DFT results

* Cs2HfCl4Br2 (space group C2/m, monoclinic), (100) biaxial strain, ε_∥ = +3%, ε_⊥ = 0: DFT-HSE06 theoretical direct gap E_g,dir 5.023 eV
* LuMoO4Br (space group P-1, triclinic), +0.8% [001] uniaxial strain: DFT-r2SCAN theoretical direct gap E_g,dir 2.512 eV
* Mg2PbS3 (space group P-3m1, trigonal): DFT-HSE06 theoretical direct gap E_g,dir 2.604 eV, hole effective mass m_h* harmonically averaged over directions 0.400 m₀
* K2NiF4-type Ba2ZrO4: B3LYP theoretical direct gap E_g,dir 5.165 eV